Simulation summary

LaIr3B2 in P6/mmm, no. 191, 193Ir Mössbauer spectrum / r²SCAN / isomer shift against Ir metal (Ir): 0.02 mm/s
ZrTaMn2Ir2Al2 in P-4m2, no. 115, 193Ir Mössbauer spectrum / r²SCAN / isomer shift against Ir metal (Ir): 0.95 mm/s
Nb4Ru4Ir in I4/mmm, no. 139, 193Ir Mössbauer spectrum / r²SCAN / isomer shift against Ir metal (Ir): 1.59 mm/s
Rh3IrPt4 in I4/mmm, no. 139, 193Ir Mössbauer spectrum / r²SCAN / isomer shift against Ir metal (Ir): -0.25 mm/s